With PBEsol, we obtain for ordered Cd0.5Mg0.5S (space group Cm) an average volume per atom of 23.6 Å^3/atom.

Calculations on ordered Si0.5Ge0.25Sn0.25 (space group P3m1) (biaxial ε_∥ = +1%, (0001) plane) with GFN1-xTB (tight binding) yield an average volume per atom of 25.4 Å^3/atom.

Calculations on Ga5P2As3 (space group Cm) (+3% uniaxial strain along [100]) with GFN1-xTB (tight binding) yield an average volume per atom of 23.7 Å^3/atom.

With MACE-MPA-0 (machine-learned potential), we obtain for Zn6MgO7 (space group Imm2) (biaxial ε_∥ = +3%, (001) plane) an average volume per atom of 12.5 Å^3/atom.